Computed values

the reaction SiHF2* → SiF2* + H* on Ni-terminated δ-Ni2Si(100) (axes b < a < c) / RPBE//rev-vdW-DF2 (remark: the top lies below the separated reactants or products) / activation energy from the adsorbed reactant: 0.30 eV
elementary step Ru(C$_{6}$H$_{6}$)* + * → Ru* + C$_{6}$H$_{6}$* on Ru(10-11) / optB88-vdW//rev-vdW-DF2 (remark: the same calculation in rev-vdW-DF2 missed its lab check; an earlier saddle may be higher) / activation energy from the adsorbed reactant: 0.12 eV